Calculated properties

compound, system, method, remark, energy with respect to 0.5 SrTiO3 + 0.5 CaHfO3 in their perovskite phases [meV per formula unit]
perovskite-type SrTiO3/CaHfO3 superlattice with (110) interfaces, "alternating layers 1 and 1 cation planes thick, mechanically free", r2SCAN+rVV10, not checked against measurements, 106.9